At the PBEsol+SOC level, CrPd₂Ag [P4/mmm, #123] (P = 4 GPa) shows a density of states N(E) averaged over approximately E_F ± 0.2 eV of 0.780 states/eV per atom, a highest spin magnetic moment among all atomic sites of 3.212 μ_B and a max. abs. orbital moment on a single atom of 0.018 μ_B.

At the r2SCAN level, Ni₂CuGa [P4/mmm, #123] (keeping the Ni₂CuSn lattice) (remark: doubtful) shows an average v_F of 3.167 10⁵ m/s.

According to r2SCAN, Sr₃Zn₄Si₂ [C2/m, #12] (biaxial ε_∥ = +1.5%, (001) plane) has a lattice parameter a of 11.88 Å, a lattice parameter b of 4.378 Å, a c-axis lattice parameter of 8.709 Å, a density of 4.332 g/cc, an average nearest-neighbor distance of 2.753 Å and a d_min(Sr–first shell) of 3.271 Å.

At the r2SCAN level, ordered LuSc₃Sb₀.₅As₃.₅ [Imm2, #44] (+1% uniaxial strain parallel to [010]) shows a lattice parameter a of 7.896 Å, a lattice parameter b of 11.27 Å, a c-axis lattice parameter of 7.893 Å, a density of 5.986 g/cc, an average nearest-neighbor distance of 2.759 Å and a d_min(Sb–first shell) of 2.821 Å.

According to PBEsol, PbBiAsSe5 [P-1] has a volume of 26.7 A^3/atom.

At the PBEsol level, Hg₂SiS₄ [I4̄2m, #121] shows a calculated direct band gap of 1.349 eV.

According to evGW0@r²SCAN, MgPbSnTe3 [P3m1] has a calculated direct band gap of 1.007 eV.

According to PBEsol, Sr₂TiBiO₆ [R3̄, #148] has an E_form of -2.53 eV/atom.

At the r2SCAN level, Ca₃CePd₄ [P4/mmm, #123] shows an E_form of -0.68 eV/atom.

When unstrained Ta2N (hexagonal, P63/mmc) is measured, the band gap is 0 eV (metallic, no gap). At the HSE06 level, Ta2N [P-31m] (-1.5% biaxial strain in the (0001) plane) shows a calculated bandgap of 0.00 eV.

At the MACE-MPA-0 (machine-learned potential) level, CoAuAgIn [F4̄3m, #216] (remark: not the ground state) shows an E_form of 0.15 eV/atom.

According to r²SCAN+rVV10, C₁₂H₂₈NiP₂Se₄ [P2₁/c, #14] has a calculated bandgap of 1.27 eV.